Computed values

crystal, space group, method, bulk elastic modulus [GPa]
Lu2O5Zr, P1, DFT-r2SCAN, 169
AgAlCr4Te8, F-43m, DFT-r2SCAN, 56
Y3Ge5, Fdd2, DFT-r2SCAN, 78
Nb6RhAu, Pm-3, DFT-PBEsol, 210
NpO6Sc2, P321, DFT-r2SCAN, 156
double perovskite strontium copper tellurate, -, r2SCAN+U, 134
antiperovskite InNSc3, -, DFT-PBEsol, 115
BeSiZr2, Amm2, DFT-r2SCAN, 135
Co7ZnSi16, Fm-3m, DFT-r2SCAN, 182
CdO3Sr2, Immm, DFT-r2SCAN, 105
CPRu2Y, Cmcm, r2SCAN+rVV10, 209
O9Ra3Y4, R-3, r2SCAN+rVV10, 113
Pd7Te3, C2/m, DFT-r2SCAN, 109
Mg3O6W, P21/c, r2SCAN+rVV10, 160
BaBiRh, Pnma, DFT-r2SCAN, 59
Pd7Te, Fm-3m, DFT-r2SCAN, 168
Br5Cs3Zn, I4/mcm, r2SCAN+rVV10, 14
Ca26NiO27, Fm-3m, DFT-r2SCAN, 119
CaLi4P2, R-3m, DFT-r2SCAN, 47
PdTi3Zn2, P4/mmm, r2SCAN+rVV10, 133
MgSi, P21/m, DFT-PBEsol, 63
Zr5Te, C2/m, DFT-r2SCAN, 96
CoNi8O16Zn7, R-3m, r2SCAN+U, 203
CoNiO3, P-1, r2SCAN+U, 207